GGA-PBE run on hexagonal LaCl3 [P63/m], (0001) surface, 8.7 Å film finished: E_vac − E_VBM = 7.22 eV
GGA-PBE run on ordered Si0.5Ge0.5 [#40], (010) slab, 16.6-Å-thick slab passivated with hydrogen finished: E_vac − E_VBM = 4.59 eV
HSE06@PBE run on CaF2, (111) film, about 13 Å thick, with Br for the outermost F finished: E_vac − E_VBM = 8.34 eV
GGA-PBEsol run on wurtzite InSb, (11-20) slab, 4.7 Å slab finished: E_vac − E_VBM = 4.93 eV [experimental value: InSb (F-43m): ionisation energy = 4.8 eV (sum of gap and electron affinity)]
GGA-PBEsol run on ordered Sn0.5Si0.5O2 [#65], (010) slab, 16.1 Å slab finished: E_vac − E_VBM = 7.18 eV
GGA-PBE run on In4NP2As [R3m], (11-20) surface, 6.1 Å film finished: E_vac − E_VBM = 4.99 eV
r²SCAN run on zinc blende ZnO, (110) slab, 6.4 Å slab finished: E_vac − E_VBM = 6.10 eV [experimental value: ZnO (P63mc): ionisation energy = 8 eV (approximate)]
PW91 run on ordered Si1.5Ge0.5C [#20], (110) slab, 4.5 Å slab finished: E_vac − E_VBM = 4.24 eV
GGA-PBEsol run on Mg5Se2Te3 [C2/m], (100) surface, 13.7 Å film finished: E_vac − E_VBM = 5.29 eV
PBEsol+D3(BJ) run on tetragonal NaBH4 [#137], (001) slab, 11.6 Å slab finished: E_vac − E_VBM = 6.63 eV
r²SCAN run on WMoS2Se2 [Cm], sheet, 1 layer finished: E_vac − E_VBM = 5.66 eV
GGA-PBEsol run on ScInGaN3 [#156], (11-20) slab, 9.5 Å slab finished: E_vac − E_VBM = 4.51 eV
HSE06@PBE run on WMo2S2Se4 [#8], atomically thin sheet, 1 layer thick finished: E_vac − E_VBM = 5.52 eV
GGA-PBEsol run on Ga3P2As [#156], (11-20) slab, 7.8 Å slab finished: E_vac − E_VBM = 5.21 eV
r2SCAN+D3(BJ) run on Sn2GeSe6 [#12], atomically thin sheet, layer count 2 finished: E_vac − E_VBM = 6.10 eV
GGA-PBE run on polar orthorhombic ZrO2, (100) slab, 5.3 Å slab (remark: doubtful: the cells may differ in a second way, such as a distortion that only some of them made, so their differences needn't come from the stated change) finished: E_vac − E_VBM = 7.26 eV